DFT results

| Formula | System | Method | Remark | Result |
|---|---|---|---|---|
| O_i near the a-La2O3/a-SiO2 interface | 3.3 Å into the amorphous La2O3 from interface 1, bonded to 3 La + 1 O at charge 0, bonded to 4 La at charge -2 | TASK | one site in one model; the defect moves or rebonds away from this site; not converged with the cell's size; the same calculation in HSE06 missed its lab check | thermodynamic charge-state transition energy (0/-2) measured from the valence band top of amorphous La2O3 0.86 eV |
| an O vacancy near the interface of amorphous La2O3 on amorphous HfO2 | 2.2 Å into the amorphous HfO2 from interface 2, at a site bonded to 4 Hf | HSE06 | one site in one model; the glass itself may hold the carrier; this method missed its lab check | thermodynamic charge-state transition energy (0/-2) measured from the valence band top of amorphous La2O3 4.08 eV; E_CBM(a-La2O3) − ε(0/-2) 0.65 eV; thermodynamic charge-state transition energy (0/-2) measured from the valence band top of amorphous HfO2 4.82 eV; E_CBM(a-HfO2) − ε(0/-2) 0.73 eV |